Computed values

(101)-oriented monoclinic phosphoryl nitride surface in Cc, monoclinic by r2SCAN -> surface energy γ 1.23 J/m²
TlVCl6 in C2/c, (31-5) surface by r2SCAN+rVV10 -> surface energy γ 0.22 J/m²
Y2Al2C3 in R-3m, (0001) surface by r2SCAN -> surface energy γ 1.64 J/m²
CsKNaAlH2F4 in I-4m2, (112) surface by r2SCAN+rVV10 -> surface energy γ 0.50 J/m²
(011)-oriented orthorhombic Na2PdSe2 surface in Cmc21, orthorhombic by r2SCAN+rVV10 (remark: may be polar) -> surface energy γ 0.57 J/m²
(10-11)-oriented trigonal SrMg2As2 surface in P-3m1, trigonal by r2SCAN+rVV10 -> surface energy γ 0.67 J/m²
(11-20)-oriented rhombohedral SnSb2Te4 surface in R3m, rhombohedral by r2SCAN+rVV10 -> surface energy γ 0.50 J/m²
(110)-oriented orthorhombic KNaMg2H2F4 surface in Cmmm, orthorhombic by r2SCAN+rVV10 -> surface energy γ 0.73 J/m²
Rh4ZnAl3 in Im-3m, (310) surface by r2SCAN -> surface energy γ 2.54 J/m²
(112)-oriented tetragonal Fe8Co3Ga surface in P4/mmm, tetragonal by r2SCAN -> surface energy γ 2.51 J/m²
(110)-oriented tetragonal TeSeO4 surface in P42/n, tetragonal by r2SCAN+rVV10 -> surface energy γ 0.45 J/m²
NaBaBr3 in Cmcm, (011) surface by r2SCAN (remark: perhaps lowered by a distortion) -> surface energy γ 0.23 J/m²